Simulation summary

- non-polar orthorhombic (Pbcn) HfO2 with V on 6.25% of the cation sites and N on 3.12% of the anion sites, stress-free, one quasi-random Hf30V2O62N2 cell: r2SCAN+rVV10 mean Bader net atomic charge on vanadium 2.23 e, mean Bader net atomic charge on hafnium 2.73 e, mean Bader net atomic charge on oxygen -1.35 e, mean Bader net atomic charge on nitrogen -1.25 e
- antipolar orthorhombic (Pbca) Hf0.5Zr0.5O2 with V on 6.25% of the cation sites and N on 3.12% of the anion sites, stress-free, one quasi-random Hf15Zr15V2O62N2 cell: r2SCAN+rVV10 mean Bader net atomic charge on vanadium 2.16 e, mean Bader net atomic charge on hafnium 2.73 e, mean Bader net atomic charge on zirconium 2.69 e, mean Bader net atomic charge on oxygen -1.34 e, mean Bader net atomic charge on nitrogen -1.14 e
- monoclinic (P21/c) ZrO2 with V on 12.5% of the cation sites and compensating vacancies on 3.12% of the cation sites, stress-free, one quasi-random Zr27V4O64 cell: r2SCAN+rVV10 mean Bader net atomic charge on vanadium 2.33 e, mean Bader net atomic charge on zirconium 2.68 e, mean Bader net atomic charge on oxygen -1.28 e
- P42/nmc-phase Hf$_{0.5}$Zr$_{0.5}$O$_2$ whose cation sites are 12.5% V and whose anion sites are 6.25% N, cell and ions relaxed to zero stress, single Hf$_{14}$Zr$_{14}$V$_4$O$_{60}$N$_4$ SQS cell: r2SCAN+rVV10 (remark: the tetragonal cell is distorted, and is tetragonal only on average) mean Bader net atomic charge on vanadium 2.20 e, mean Bader net atomic charge on hafnium 2.73 e, mean Bader net atomic charge on zirconium 2.69 e, mean Bader net atomic charge on oxygen -1.33 e, mean Bader net atomic charge on nitrogen -1.25 e